[PBE+D3(BJ)] rhombohedral InAlO₃ (R3c): mean electron effective mass = 0.27 m_e
[DFT (PBEsol)] tetragonal BaSrTi₂O₆ (I4mm), +1.5% shear strain between [001] and [100]: mean electron effective mass = 0.75 m_e
[DFT (PBE)] Sc2In3AlN6 (Cm), -1.2% biaxial strain in the (001) plane: mean electron effective mass = 0.17 m_e
[r2SCAN+rVV10] rhombohedral Zr₃Si₃N₈ (R3): mean electron effective mass = 1.08 m_e
[DFT (PBEsol)] trigonal Zn₂SSe (P3m1), +3% uniaxial strain along [11-20], other dimensions held: mean electron effective mass = 0.12 m_e
[rVV10] hexagonal InGaS₂ (P6₃mc): mean electron effective mass = 0.12 m_e
[DFT (PBE)] rhombohedral Mg₅S₄Se (R3m): mean electron effective mass = 0.24 m_e
[DFT (PBE)] Ba2ZrTiO6 (P4/mmm), +1.5% biaxial strain in the (001) plane (remark: doubtful): mean electron effective mass = 0.70 m_e
[DFT (LDA)] monoclinic Ge₄NF₄Cl (Cm) (remark: doubtful: it relaxed to a cell whose proportions differ from the given one's by over 8%): mean electron effective mass = 0.44 m_e
[mBJ] monoclinic KNaH₄N₂ (Pm), at 4.5 GPa: mean electron effective mass = 0.56 m_e
[DFT (PBEsol)] LiBO2 (P21/c), -1.5% biaxial strain in the (001) plane: mean electron effective mass = 0.63 m_e
[SCAN] trigonal Rb₂HfF₆ (P3̄m1): mean electron effective mass = 0.57 m_e
[AM05] tetragonal Ba₃ZrTi₂O₉ (P4mm), at 15 GPa: mean electron effective mass = 0.59 m_e
[DFT (LDA)] orthorhombic MgCd₂SSe₂ (Imm2): mean electron effective mass = 0.11 m_e
[revPBE] rorisite (CaFCl) (P4/nmm), +3.6% biaxial strain in the (100) plane, other dimensions held: mean electron effective mass = 0.83 m_e
[revPBE] rhombohedral Al₄C₃ (R3̄m), +4.5% biaxial strain in the (0001) plane: mean electron effective mass = 0.29 m_e
[DFT (PBE)] tetragonal Ca₂TiSiO₆ (P4/mmm), +1% uniaxial strain along [110], other dimensions held: mean electron effective mass = 0.55 m_e
[DFT (PBE)] rhombohedral NaBiS₂ (R3̄m): mean electron effective mass = 0.24 m_e
[GLLB-SC] Li5SbO5 (C2/m), +3% uniaxial strain along [001], other dimensions held: mean electron effective mass = 0.62 m_e
[DFT (PBEsol)] Si2CO6 (C222): mean electron effective mass = 0.54 m_e
[DFT (PBEsol)] orthorhombic Li₂SO₄ (Cmcm): mean electron effective mass = 0.66 m_e
[DFT (PBE)] tetragonal LaYAl₂O₆ (I4̄2m), -3% biaxial strain in the (001) plane, other dimensions held: mean electron effective mass = 0.63 m_e
[DFT (PBEsol)] orthorhombic Sc₂SnO₅ (Cmcm) (remark: doubtful): mean electron effective mass = 0.88 m_e
[DFT (PBE)] monoclinic YAlO₃ (C2/m): mean electron effective mass = 2.80 m_e